Simulation summary

[hybrid DFT (HSE06)] HfVC (space group Fmmm): lowest q = 0 optical phonon frequency ν_opt (minus sign if imaginary) = 41.81 cm⁻¹
[PET-OMat-S+D3(BJ) (machine-learned potential)] RbHgScF6 (space group P312): cell volume per atom = 19 Å^3/atom
[SevenNet-0 (machine-learned potential)] In3Ga2P4As (space group Imm2): lowest q = 0 optical phonon frequency ν_opt (minus sign if imaginary) = 48.54 cm⁻¹
[DFT (r2SCAN)] BiLiOSe (space group No. 129), (001) biaxial strain, ε = -2.25%: energy difference ΔE with respect to the unstrained lattice = 9.267 meV per atom, ⟨σ_∥⟩ (tension positive) = -3.830 GPa
[DFT (r2SCAN)] Fr2CuCl5 (space group P4/mmm): magnetization M = 0.1 μB/atom
[PBE0] AuNaO2 (space group No. 63): theoretical bandgap energy = 3.7 eV
[HISS] La3Na3S3SeTe2 (space group No. 8) (remark: without LO-TO splitting): maximum zone-center phonon frequency (no LO-TO splitting) = 226 cm⁻¹
[rVV10] Zr3Se4Te2 (space group P-3m1): electronic DOS in a window of about ±0.2 eV centered on the Fermi energy = 0.227 states/eV per atom, shear modulus (VRH average) = 19.62 GPa, modulus of elasticity (Hill average) = 48.95 GPa, C11 = 86.13 GPa, C12 = 20.18 GPa, C13 = 13.57 GPa
[DFT (r2SCAN)] B1 MgTe, 1 GPa (remark: without LO-TO splitting): maximum zone-center phonon frequency (no LO-TO splitting) = 156 cm⁻¹ [lab value: MgTe (phase not stated) at ambient pressure: zone-centre TO phonon 235 cm⁻¹ (300 K, Raman spectroscopy)]
[DFT (r2SCAN)] Mo2Mn3Si (space group R-3m), on the lattice of Nb2Mn3Si: magnetization M = 1.0 μB/atom
[hybrid DFT (HSE06)] NaSe2Y (space group No. 164): theoretical minimum vertical band gap = 3.561 eV
[hybrid DFT (HSE06)] C (space group Fd-3m), +2.4% uniaxial strain along [111], other dimensions held: theoretical minimum vertical band gap = 6.385 eV [lab value: unstrained C (diamond, Fd-3m): smallest direct gap 7.3 eV (Γ25'v to Γ15c)]
[DFT (r2SCAN)] PtRh (space group No. 59) (remark: without LO-TO splitting): maximum zone-center phonon frequency (no LO-TO splitting) = 214 cm⁻¹
[DFT (PBEsol)] AgSbO3 (space group C2/m): shear modulus (VRH average) = 24.92 GPa, modulus of elasticity (Hill average) = 68.72 GPa, Poisson's ratio ν_H in the Hill approximation = 0.379, longitudinal wave velocity of the polycrystalline aggregate = 4.406 km s⁻¹, polycrystalline shear wave velocity = 1.947 km s⁻¹, Debye characteristic temperature from elastic data = 271.3 K
[DFT (PBEsol)] Ca2Zn4S2TeSe3 (space group C2) (remark: doubtful): mean clamped-ion dielectric constant = 6.246, n_∞ (orientational average) = 2.499
[hybrid DFT (HSE06)] W6B3C (space group Amm2) (remark: without LO-TO splitting): maximum zone-center phonon frequency (no LO-TO splitting) = 599 cm⁻¹
[DFT (PBEsol)] CV (space group No. 63): D_calc = 6.399 g/cm3, mean nearest-neighbour distance = 1.985 angstrom, lattice constant a = 2.967 angstrom, b lattice parameter = 7.542 angstrom, unit-cell parameter c = 2.920 angstrom, average nearest-neighbor distance at the 2-coordinate C site = 1.829 angstrom [lab value: CV (Fm-3m): density 5.77 g/cm³ (specific gravity)]
[rigid-ion Morse (force field)] CaMnO6Si2 (space group No. 148), -3% uniaxial deformation along [11-20], cell otherwise fixed: lowest q = 0 optical phonon frequency ν_opt (minus sign if imaginary) = 58.48 cm⁻¹
[DD-RSH-CAM] N2O (space group No. 62), 1 GPa: theoretical bandgap energy = 11.0 eV
[DFT-LDA] HfTe (space group No. 187), 2 GPa: theoretical bandgap energy = 0.0 eV
[DFT (PBEsol)] Al2InN4Sc (space group No. 10), 4 GPa (remark: without LO-TO splitting): maximum zone-center phonon frequency (no LO-TO splitting) = 673 cm⁻¹
[DFT (PBEsol)] Ac4N2Te3 (space group No. 12): lowest q = 0 optical phonon frequency ν_opt (minus sign if imaginary) = 51.97 cm⁻¹
[DFT (r2SCAN)] Sc2SeP (space group R-3m) (remark: without LO-TO splitting): maximum zone-center phonon frequency (no LO-TO splitting) = 345 cm⁻¹
[hybrid DFT (HSE06)] Rh2Si2Zn (space group No. 127): cell volume per atom = 13 Å^3/atom
[DFT (PBEsol)] rock-salt SrO (space group Fm-3m), +0.75% uniaxial strain along [001]: energy difference ΔE with respect to the unstrained lattice = 0.443 meV per atom, applied uniaxial stress (σ > 0 for tension) = 1.173 GPa
[r2SCAN+SOC] Ru3V2 (space group No. 139): electronic DOS in a window of about ±0.2 eV centered on the Fermi energy = 0.764 states/eV per atom
[mTASK] HgS3Zn2 (space group No. 160): directional harmonic mean hole mass ⟨1/m_h*⟩⁻¹ = 0.556 m_e
[hybrid DFT (HSE06)] Cs4Li4PoTe3 (space group I4mm): theoretical bandgap energy = 2.8 eV
[DFT (PBEsol)] LaPdSiZn2 (space group No. 107): ΔE_f = -0.6 eV per atom
[DFT-LDA] CsFH (space group No. 12), +1.5% uniaxial deformation along [100], cell otherwise fixed (remark: doubtful: it relaxed to a cell whose proportions differ from the given one's by over 8%): energy difference ΔE with respect to the unstrained lattice = 0.877 meV per atom, applied uniaxial stress (σ > 0 for tension) = 0.870 GPa
[hybrid DFT (HSE06)] TiV3 (space group No. 63): theoretical bandgap energy = 0.0 eV
[DFT (r2SCAN)] PdPtRhZr (space group No. 47) (remark: without LO-TO splitting): maximum zone-center phonon frequency (no LO-TO splitting) = 203 cm⁻¹